Computed values

Task: estimate the DFT-PBEsol result for Ti$_{2}$Ni$_{2}$Al (P4/mbm, #127).
Answer: electronic density of states near the Fermi level (within about 0.2 eV) 0.650 states/eV per atom, isotropic shear modulus μ (Hill approximation) 73.03 GPa, modulus of elasticity (Hill average) 190.5 GPa, C$_{11}$ 248.6 GPa, C$_{12}$ 127.5 GPa and C$_{13}$ 118.4 GPa

Q: What does DFT-HSE06 give for the (100) surface of CaScSe2 (P4/nmm) (4.0 Å film)?
A: The electronic density of states near the Fermi level (within about 0.2 eV) is 0.324 states/eV per atom.

Task: estimate the DFT-PBEsol result for a (001)-oriented film of SrIrIn$_{2}$ (about 8 Å thick, with Ga for the outermost In).
Answer: electronic density of states near the Fermi level (within about 0.2 eV) 0.498 states/eV per atom

Q: What does DFT-PBEsol give for Zr4NbPd3 (P4/mmm)?
A: The electronic density of states near the Fermi level (within about 0.2 eV) is 1.116 states/eV per atom.

Task: estimate the DFT-r2SCAN result for the (10$\bar{1}$1) surface plane of Cu$_{2}$Sb$_{3}$ (R$\bar{3}$c, #167) (8.4 Å film).
Answer: electronic density of states near the Fermi level (within about 0.2 eV) 0.445 states/eV per atom

Task: estimate the r2SCAN+rVV10 result for ScNiC$_{2}$ (P4/nmm, #129).
Answer: electronic density of states near the Fermi level (within about 0.2 eV) 0.388 states/eV per atom

Q: What does optB88-vdW give for a (110) film of BaSr2Zn (about 8 Å thick (on the ordered crystal's own axes), with Ca for the outermost Ba) (remark: doubtful)?
A: The electronic density of states near the Fermi level (within about 0.2 eV) is 0.976 states/eV per atom.

Task: estimate the r2SCAN+SOC result for the (10-10) surface of Sc3Rh4Cu (R-3m) (6.4 Å film).
Answer: electronic density of states near the Fermi level (within about 0.2 eV) 0.525 states/eV per atom

Q: What does DFT-r2SCAN give for the (0 1 0) surface plane of InAuNiSn (C2/m, #12) (8.3 Å film)?
A: The electronic density of states near the Fermi level (within about 0.2 eV) is 0.542 states/eV per atom.

Task: estimate the DFT-HSE06 result for a (001) film of AgNiO2 (about 7 Å thick (on the ordered crystal's own axes), with Au for the outermost Ag).
Answer: electronic density of states near the Fermi level (within about 0.2 eV) 0.067 states/eV per atom, spin polarisation in the vicinity of the Fermi level 36.52 % and largest single-site spin moment (m$_{max}$) 1.035 Bohr magnetons

Q: What does DFT-PBEsol give for the (10$\bar{1}$0) surface plane of ZrRh$_{3}$Zn$_{2}$ (P$\bar{3}$m1, #164) (11.3 Å film)?
A: The electronic density of states near the Fermi level (within about 0.2 eV) is 0.452 states/eV per atom.

Task: estimate the DFT-PBEsol result for the (1 0 0) surface plane of SrScAs (P4/nmm, #129) (10.6 Å film).
Answer: electronic density of states near the Fermi level (within about 0.2 eV) 0.848 states/eV per atom

Q: What does DFT-HSE06 give for the (11$\bar{2}$0) surface plane of PtPd$_{2}$Au (C2/m, #12) (8.3 Å film)?
A: The electronic density of states near the Fermi level (within about 0.2 eV) is 0.760 states/eV per atom.

Q: What does DFT-PBEsol give for a (110)-oriented film of GdPtSi (about 7 Å thick, with Ni for the outermost Pt)?
A: The electronic density of states near the Fermi level (within about 0.2 eV) is 0.808 states/eV per atom, the spin polarisation in the vicinity of the Fermi level is -4.42 % and the largest single-site spin moment (m$_{max}$) is 7.004 Bohr magnetons.

Q: What does DFT (LDA) give for the (10$\bar{1}$0) surface plane of Sc$_{6}$IrAs$_{2}$ (P$\bar{6}$2m, #189) (6.3 Å film)?
A: The electronic density of states near the Fermi level (within about 0.2 eV) is 1.118 states/eV per atom.

Q: What does DFT-PBEsol give for nickel disulfide (Pnnm, #58)?
A: The electronic density of states near the Fermi level (within about 0.2 eV) is 0.746 states/eV per atom.

Task: estimate the DFT-PBEsol result for the (0001) surface of Ni3Fe (P63/mmc) (8.0 Å film).
Answer: electronic density of states near the Fermi level (within about 0.2 eV) 0.925 states/eV per atom, spin polarisation in the vicinity of the Fermi level -63.24 % and largest single-site spin moment (m$_{max}$) 2.921 Bohr magnetons

Task: estimate the DFT-PBEsol result for a (010)-oriented film of VMo$_{3}$ (about 9 Å thick ({110} on the underlying cubic axes), with Ti for the outermost V) (remark: doubtful).
Answer: electronic density of states near the Fermi level (within about 0.2 eV) 0.910 states/eV per atom

Q: What does r2SCAN+SOC give for TiHf$_{2}$NbC$_{4}$ (R3m, #160)?
A: The electronic density of states near the Fermi level (within about 0.2 eV) is 0.225 states/eV per atom.

Task: estimate the DFT-r2SCAN result for the (0 1 0) surface plane of Ca$_{2}$PdCuAl$_{4}$ (Amm2, #38) (4.2 Å film) (remark: doubtful).
Answer: electronic density of states near the Fermi level (within about 0.2 eV) 0.548 states/eV per atom

Task: estimate the HISS result for the (1 1 0) surface plane of Y$_{4}$Ag$_{3}$Zn (P4/mmm, #123) (7.5 Å film) (remark: doubtful).
Answer: electronic density of states near the Fermi level (within about 0.2 eV) 0.735 states/eV per atom

Task: estimate the DFT-r2SCAN result for the (100) surface of MgLaSn (P4/nmm) (13.8 Å film).
Answer: electronic density of states near the Fermi level (within about 0.2 eV) 0.761 states/eV per atom

Task: estimate the v2-sregTM result for the (0 1 0) surface plane of TiAl$_{5}$ (C2/m, #12) (17.1 Å film).
Answer: electronic density of states near the Fermi level (within about 0.2 eV) 0.568 states/eV per atom

Q: What does MGGAC give for the (1 1 0) surface plane of MgSc$_{2}$Hf (P4/mmm, #123) (6.8 Å film)?
A: The electronic density of states near the Fermi level (within about 0.2 eV) is 1.300 states/eV per atom.

Task: estimate the DFT-r2SCAN result for the (110) surface of Co2PdNi2 (I4/mmm) (3.6 Å film).
Answer: electronic density of states near the Fermi level (within about 0.2 eV) 1.191 states/eV per atom, spin polarisation in the vicinity of the Fermi level -67.57 % and largest single-site spin moment (m$_{max}$) 2.174 Bohr magnetons

Task: estimate the DFT-r2SCAN result for NbV2Mo (P4/mmm).
Answer: electronic density of states near the Fermi level (within about 0.2 eV) 1.302 states/eV per atom and mean carrier speed at the Fermi energy 4.008 10⁵ m/s

Task: estimate the HISS result for a (10$\bar{1}$0)-oriented film of Y$_{3}$Sb$_{2}$Te (about 11 Å thick ({211} on the underlying cubic axes), with Sc for the outermost Y).
Answer: electronic density of states near the Fermi level (within about 0.2 eV) 0.483 states/eV per atom

Task: estimate the r2SCAN+D3(BJ) result for orthorhombic Cu2GeSe3 (Imm2).
Answer: electronic density of states near the Fermi level (within about 0.2 eV) 0.128 states/eV per atom

Task: estimate the DFT-r2SCAN result for AgCuGa$_{4}$ (P4/mmm, #123).
Answer: electronic density of states near the Fermi level (within about 0.2 eV) 0.274 states/eV per atom

Q: What does EV93 give for TaRu$_{3}$Si$_{2}$ (P4/mmm, #123)?
A: The electronic density of states near the Fermi level (within about 0.2 eV) is 0.521 states/eV per atom.

Q: What does OFR2 give for the (1 0 1) surface plane of Ca$_{3}$Mg$_{4}$ (I4/mmm, #139) (11.1 Å film) (remark: doubtful)?
A: The electronic density of states near the Fermi level (within about 0.2 eV) is 0.730 states/eV per atom.

Q: What does SOGGA give for the (110) surface of PtCu2Al (F-43m) (4.2 Å film) (remark: doubtful)?
A: The electronic density of states near the Fermi level (within about 0.2 eV) is 0.403 states/eV per atom.